Calculated properties

r2SCAN+rVV10 predicts that the reaction O-H* + Hf(MeCp)2Me2 → O-Hf(MeCp)2Me* + CH4 (Hf(MeCp)2Me2 = dimethylbis(methylcyclopentadienyl)hafnium) on β-Si3N4(0001) with 6.0 OH/nm² and 6.0 NH/nm² (simulation cell cross-section 1.50 nm²) (remark: this method missed its lab check on barriers; the slab has a lower form) has a surface reaction barrier starting from the adsorbed state of 0.53 eV and a transition-state energy relative to the separated reactants of -0.27 eV. r2SCAN+rVV10 predicts that the reaction O-H* + Mo(PhEt)2 → O-Mo(PhEt)(PhEt·H)* (Mo(PhEt)2 = bis(ethylbenzene)molybdenum) on amorphous Ta2O5 surface with an OH density of 4.7 nm⁻² (simulation cell cross-section 1.27 nm²) (remark: this method missed its lab check on barriers; a lower path may exist; crowded by its periodic images; one patch of a glass that a learned potential made; the slab has a lower form) has a surface reaction barrier starting from the adsorbed state of 1.26 eV and a transition-state energy relative to the separated reactants of -0.15 eV. rev-vdW-DF2//r2SCAN+rVV10 gives the reaction SiH4(g) → SiH3* + H* (dissociative adsorption) at the two atoms of one dimer (bare Si and bare Si) on clean Si(001)-2x1, one Ga in the nearest non-bonded like site of the top layer (periodic surface cell, 2.36 nm²) (remark: r2SCAN+rVV10 missed its lab check on barriers) a barrier height referenced to the adsorbed state of 0.40 eV, a transition-state energy relative to the separated reactants of 0.01 eV, a reverse barrier of 2.06 eV and a max(Ej − Ei) over all states i and later states j of the reaction path of 0.40 eV. HSE06-D3(BJ)//r2SCAN+rVV10 predicts that the reaction Mo(cht)(CO)3 → C10H7MoO3* + H* (by C-H scission; Mo(cht)(CO)3 = tricarbonyl(cycloheptatriene)molybdenum) on OH-covered Cu2O(100) (5.6 bridging OH per nm²), a model for native Cu oxide (simulation cell cross-section 1.43 nm²) (remark: r2SCAN+rVV10 missed its lab check on barriers) has a surface reaction barrier starting from the adsorbed state of 1.69 eV and a transition-state energy relative to the separated reactants of 0.62 eV.